First-principles data

formula  space group  functional  remark  result
TiMo3  R-3m  MACE-MPA-0 (machine-learned potential)  -  modulus of rigidity (Hill average) 85.04 GPa; polycrystalline Young's modulus (Hill) 229.0 GPa; elastic stiffness coefficient c11 362.6 GPa; elastic stiffness coefficient c12 192.4 GPa; elastic stiffness coefficient c13 199.5 GPa; elastic stiffness coefficient c33 332.0 GPa
HoCr2Fe2Si2 (holmium chromium iron silicide)  Pnnm  PBE  -  E_form -0.42 eV/atom
ScInN2  P3m1  PBE  -  elastic stiffness coefficient c33 162.3 GPa; elastic stiffness coefficient c44 47.08 GPa
KLaZr2O6  I-42m  PBEsol+D3(BJ)  without LO-TO splitting  highest phonon wavenumber at q = 0 (without LO–TO splitting) 797 cm-1